With rev-vdW-DF2, we obtain for an ordered monolayer of the carboxylic acid C9H18O2 (R-COOH → RCOO* + ½ H2, R = octyl) on bare (0001)-oriented rhenium surface (coverage 5.08 molecules nm⁻², 1 per surface cell) a number of gauche dihedrals in the tail chains of 0 per cell, a mean number of surface anchoring bonds of 2 per molecule and an average distance from the adsorbate's O to the surface Re atoms it is bonded to of 2.13 angstrom.
Calculations on Li_Mg in MgZnSe2 in P-4m2 (ordered phase of the alloy) with HSE06 (remark: not checked against measurements) yield a highest stable charge q of 1 e and a lowest stable charge state q of -1 e.